At the hybrid DFT (HSE06) level, the polar Pca2₁ phase of ZrO2 with 12.5 cat.% Ho and compensating vacancies on 3.12% of O sites (stress-free, one quasi-random Zr28Ho4O62 cell, single domain, axis 1 the long one and 3 along the polarization as counted from fluorite) (remark: not checked against measurements; a more distorted form of the stress-free polar phase is lower) shows an elastic constant C11 of 327 GPa, an elastic constant C22 of 371 GPa, an elastic constant C33 of 383 GPa, an elastic constant C23 of 131 GPa, an elastic constant C13 of 107 GPa and an elastic constant C12 of 132 GPa.